Compound	System	Theory	Remark	Result
gaseous Al(SiMe3)Cl2	name: dichloro(trimethylsilyl)aluminium	G0W0@ωB97X-D3(BJ)//ωB97X-D3(BJ)	not checked against measurements	ionization energy of occupied level 14, counted from the highest, degenerate levels grouped 23.2 eV; ionization energy of occupied level 15, counted from the highest, degenerate levels grouped 24.8 eV
gaseous GaMe2(NEtMe)	name: (ethylmethylamido)dimethylgallium	G0W0@ωB97X-D3(BJ)//ωB97X-D3(BJ)	not checked against measurements	ionization energy of occupied level 14, counted from the highest, degenerate levels grouped 22.0 eV; ionization energy of occupied level 15, counted from the highest, degenerate levels grouped 23.6 eV; ionization energy of occupied level 16, counted from the highest, degenerate levels grouped 25.2 eV; ionization energy of occupied level 17, counted from the highest, degenerate levels grouped 27.2 eV